According to HISS, F4 Ni1 Sr1 (010) (Cmc21, #36) (film 21.5 angstroms in thickness) (remark: not the ground state) has a theoretical bandgap of 7.00 eV. At the HSE06 level, Fr2Sb3 (Fmmm) shows a theoretical bandgap of 0.68 eV. At the HISS level, Mo1 N2 Zr1 (10-10) (P31m, #157) (film 10.6 angstroms in thickness) shows a theoretical bandgap of 0.19 eV. According to optB88-vdW, As1 C1 Nb1 Zr1 (P-3m1, #164) has a theoretical bandgap of 0.00 eV.